DFT results

Cl1 F2 Y1 in Cmcm, #63
functional: r2SCAN
E_form: -3.9 eV atom⁻¹

TiTa2Os2 in R-3m
functional: PBE
E_form: -0.4 eV atom⁻¹

gallium triiodide in C2/m, #12
functional: r²SCAN+D4
E_form: -0.5 eV atom⁻¹
expt.: GaI3 (orthorhombic): formation enthalpy -238.9 kJ/mol, or -0.619 eV/atom

Fe3 V1 in Immm, #71
functional: r2SCAN
E_form: -0.1 eV atom⁻¹

RhTe6Br3 in R-3c
functional: PBE
E_form: -0.3 eV atom⁻¹

F7 Fe1 Pb1 in C2/c, #15
functional: r²SCAN+U
E_form: -2.3 eV atom⁻¹

tetragonal rhenium dioxide
functional: r2SCAN
E_form: -1.5 eV atom⁻¹
expt.: ReO2 (phase not stated): formation enthalpy -424.7 kJ/mol (298 K)

O1 Te2 V2 in I4/mmm, #139
functional: r2SCAN
E_form: -1.2 eV atom⁻¹

Mo2 Nb1 Sb4 Ti2 in Cm, #8, spin-paired calculation
functional: r2SCAN
E_form: -0.3 eV atom⁻¹

Rb2BeF4 in Pnma
functional: PBE0
E_form: -3.2 eV atom⁻¹

Au1 Lu1 Se2 in R-3m, #166
functional: r²SCAN+rVV10
E_form: -1.2 eV atom⁻¹

Cr1 Na2 O4 Tl1 in I-42m, #121
functional: r²SCAN+U
E_form: -1.7 eV atom⁻¹

Ag1 Fe2 Na1 Se4 in I-4, #82
functional: r²SCAN+rVV10
E_form: -0.5 eV atom⁻¹

Ag1 N2 O4 Tl1 in P1, #1
functional: r2SCAN
E_form: -0.3 eV atom⁻¹

Cl4 Cs2 I2 Pt1 in I4/mmm, #139
functional: PBE
E_form: -1.1 eV atom⁻¹

F7 Gd1 Zr1 in P21, #4
functional: r2SCAN
E_form: -4.2 eV atom⁻¹